DFT results

Formula; Space group; Method; Average volume per atom [Å3/atom]
PbTiO2S; P4mm; SevenNet-l3i5 (machine-learned potential); 17